First-principles data

We ran r2SCAN meta-GGA on monoclinic Al2CaGeO6 [C2/c] and found that its electron effective mass m* is 0.48 mₑ.
When triclinic Ni2Mn3FeP6O24 [P1] is calculated with r²SCAN+U, the electron effective mass m* is 1.30 mₑ.